With r2SCAN-D4/SMD//B3LYP-D4, we obtain for the aqueous oxidation of the Si-Si bond of SiF3-Si(SiH3)(GeH3)2 (a cluster model of SiGe) by HO2⁻ (3 further explicit waters, etchant at 1 mol/L, multistep oxidation) (remark: this method missed its lab check) a Δ‡G at 25 °C (greatest increase from the reactants or any preceding local minimum) of 24.0 kJ/mol and a log10 of the per-bond transition state theory rate in s⁻¹ at 25 °C in 1 M etchant of 8.6.
With ωB97M-V/SMD//B3LYP-D4, we obtain for the aqueous-phase Ge–Ge cleavage reaction of Ge(GeH3)(OH)F-GeH3 (a cluster model for Ge) with HF (explicit solvation by 3 further H2O, 1 mol dm⁻³ etchant, associative mechanism as an alternative to the lowest route found) (remark: this method missed its lab check; ωB97M-V's barriers for Ge and SiGe are far above those from measured etch rates) a Δ‡G at 25 °C (greatest increase from the reactants or any preceding local minimum) of 142.2 kJ/mol.
Calculations on the aqueous cleavage of the Si-N bond of SiF3-NHSiF3 (a cluster model of silicon nitride) by HF2⁻ (3 further explicit waters, etchant at 1 mol/L, an alternative to the lowest path found, associative path) with LC-ωPBE-D3(BJ)/SMD//B3LYP-D4 (remark: this method missed its lab check; ωB97M-V's Si-N barriers are far below those from measured etch rates) yield a Δ‡G at 25 °C (greatest increase from the reactants or any preceding local minimum) of 37.7 kJ/mol.
With ωB97M-V/SMD//B3LYP-D4, we obtain for the cleavage of the Ge–Si bond by aqueous NH2O⁻ in the GeH2(OH)-SiH3 cluster model of SiGe (3 extra explicit H2O, [etchant] = 1 M, direct, adduct-free alternative to the lowest pathway found) (remark: this method missed its lab check; rough, as a constrained structure stands in for a saddle; ωB97M-V's barriers for Ge and SiGe are far above those from measured etch rates) a Δ‡G at 25 °C (greatest increase from the reactants or any preceding local minimum) of 87.4 kJ/mol.
With ωB97M-V/SMD//B3LYP-D4, we obtain for cleavage of Si(SiH3)F2-H at the Si-H bond by F⁻ in the presence of NH4⁺ in aqueous solution, as a model of silicon (with 3 extra waters treated explicitly, 1 mol L⁻¹ preassembled etchant, via an associative path other than the lowest path identified) (remark: this method missed its lab check; rough, as a constrained structure stands in for a saddle) a Δ‡G at 25 °C (greatest increase from the reactants or any preceding local minimum) of 90.9 kJ/mol.
Calculations on the aqueous cleavage of the Si-N bond of Si(NHSiH3)2(NH2)-NHSiH3 (a cluster model of silicon nitride) by the HO2⁻ anion with its O-O bond intact (3 extra explicit H2O, [etchant] = 1 M, associative pathway) with LC-ωPBE-D3(BJ)/SMD//B3LYP-D4 (remark: this method missed its lab check; ωB97M-V's Si-N barriers are far below those from measured etch rates) yield a Δ‡G at 25 °C (greatest increase from the reactants or any preceding local minimum) of 57.7 kJ/mol and a log10 of the per-bond transition state theory rate in s⁻¹ at 25 °C in 1 M etchant of 2.7.
With r2SCAN-D4/SMD//B3LYP-D4, we obtain for the aqueous cleavage of the Si-O bond of Si-OH at a corner of the cube Si8O12, whose other corners bear H (a cluster model of SiO2) by OH⁻ (3 further explicit waters, etchant at 1 mol/L, associative path) (remark: this method missed its lab check) a Δ‡G at 25 °C (greatest increase from the reactants or any preceding local minimum) of 64.6 kJ/mol and a log10 of the per-bond transition state theory rate in s⁻¹ at 25 °C in 1 M etchant of 1.5.
Calculations on the aqueous-phase reaction of HF2⁻ and NH4⁺ with the silicon cluster model Si(SiH3)2F-SiH3 that breaks the Si–Si bond (associative reaction path, 1 M etchant as a preformed complex, 3 added explicit waters) with ωB97M-V/SMD//B3LYP-D4 (remark: this method missed its lab check) yield a Δ‡G at 25 °C (greatest increase from the reactants or any preceding local minimum) of 86.3 kJ/mol and a common logarithm of the transition-state theory (TST) rate per bond per second with 1 molar pre-associated etchant at 25 °C of -2.3.
Calculations on the aqueous Hf(OH)3-OHf(OH)3 + HF reaction (Hf–O cleavage, HfO2 cluster model) (2 added explicit waters, c(etchant) = 1 mol/L, via initial addition of the new group to the metal) with ωB97M-V/C-PCM//B3LYP-D4 (remark: this method missed its lab check; the metal has fewer neighbors than in many solids, so may react far more easily than its film; the metal may hold too few waters; ωB97M-V's barriers on metals are below measured ones; forms with a further bridge, which can be much lower, were left out) yield a Δ‡G at 25 °C (greatest increase from the reactants or any preceding local minimum) of 79.6 kJ/mol and a log10 of the per-bond transition state theory rate in s⁻¹ at 25 °C in 1 M etchant of -1.2.
With ωB97M-V/SMD//B3LYP-D4, we obtain for the aqueous cleavage of the B-O bond of [BF3-OSiH3]⁻ (a cluster model of borosilicate glass) by acid hydrolysis with H3O⁺ (3 further explicit waters, etchant at 1 mol/L, direct path with no adduct) (remark: this method missed its lab check) a Δ‡G at 25 °C (greatest increase from the reactants or any preceding local minimum) of 100.4 kJ/mol, a log10 of the per-bond transition state theory rate in s⁻¹ at 25 °C in 1 M etchant of -4.8 and a per-bond log_10(k_TST/L mol⁻¹ s⁻¹) at 25 °C in the dilute limit of -4.8.
Calculations on the aqueous cleavage of the Si-N bond of SiF3-NHCH3 (a cluster model of SiCN) by OH⁻ (3 further explicit waters, etchant at 1 mol/L, associative path) with LC-ωPBE-D3(BJ)/SMD//B3LYP-D4 (remark: this method missed its lab check; ωB97M-V's Si-N barriers are far below those from measured etch rates) yield a Δ‡G at 25 °C (greatest increase from the reactants or any preceding local minimum) of 45.7 kJ/mol and a log10 of the per-bond transition state theory rate in s⁻¹ at 25 °C in 1 M etchant of 4.8.
Calculations on the aqueous cleavage of the Si-O bond of Si-OH at a corner of the cage Si4O6, whose other corners bear H (a cluster model of SiO2) by acid hydrolysis with H3O⁺ (3 extra explicit H2O, [etchant] = 1 M, associative pathway) with ωB97M-V/C-PCM//B3LYP-D4 (remark: this method missed its lab check; probably too high, as the hydronium must stay beside the bond) yield a Δ‡G at 25 °C (greatest increase from the reactants or any preceding local minimum) of 83.5 kJ/mol and a log10 of the per-bond transition state theory rate in s⁻¹ at 25 °C in 1 M etchant of -1.8.
Calculations on the aqueous cleavage of the In-P bond of InCl2(H2O)-PH2 (a cluster model of InP) by HF (3 further explicit waters, etchant at 1 mol/L, a path on which the metal first binds the new group) with PBE0-D3(BJ)/SMD//B3LYP-D4 (remark: this method missed its lab check; the metal has fewer neighbors than in many solids, so may react far more easily than its film; the metal may hold too few waters; ωB97M-V's barriers on metals are below measured ones) yield a Δ‡G at 25 °C (greatest increase from the reactants or any preceding local minimum) of 62.8 kJ/mol and a log10 of the per-bond transition state theory rate in s⁻¹ at 25 °C in 1 M etchant of 1.8.
With ωB97M-V/C-PCM//B3LYP-D4, we obtain for the aqueous cleavage of the Si-O bond of Si(OH)3-OSi(CH3)3 (a cluster model of a silylated oxide or low-k film) by water (helped by H3PO4) (3 further explicit waters, etchant at 1 mol/L, associative path) (remark: this method missed its lab check) a Δ‡G at 25 °C (greatest increase from the reactants or any preceding local minimum) of 95.5 kJ/mol and a log10 of the per-bond transition state theory rate in s⁻¹ at 25 °C in 1 M etchant of -3.9.
Calculations on the aqueous cleavage of the Si-N bond of Si(NH2)3-NH2 (a cluster model of silicon nitride) by water (1 further explicit water, in pure water, associative path) with DLPNO-CCSD(T)/CBS//B3LYP-D4 plus ωB97M-V/SMD solvation (remark: this method missed its lab check; ωB97M-V's Si-N barriers are far below those from measured etch rates) yield a Δ‡G at 25 °C (greatest increase from the reactants or any preceding local minimum) of 98.2 kJ/mol and a log10 of the Eyring rate constant per bond (s⁻¹) in pure water at 25 °C of -4.4.
With ωB97M-V/C-PCM//B3LYP-D4, we obtain for the aqueous-phase hydrolysis of the Sn-O linkage by H3O⁺ in the Sn(OH)2F-OSn(OH)3 cluster representing SnO2 (extra explicit H2O: 3, etchant: 1 mol/L, reaction type: hydrolysis) (remark: this method missed its lab check; the metal has fewer neighbors than in many solids, so may react far more easily than its film; the metal may hold too few waters; ωB97M-V's barriers on metals are below measured ones; forms with a further bridge, which can be much lower, were left out) a Δ‡G at 25 °C (greatest increase from the reactants or any preceding local minimum) of 52.9 kJ/mol and a log10 of the per-bond transition state theory rate in s⁻¹ at 25 °C in 1 M etchant of 3.5.